## Bi2Sb2As3P [Cm]
DFT (r2SCAN) results
mixing energy relative to BiSbAs2 and BiSbP2 in the Pm structure: 5.050 meV/atom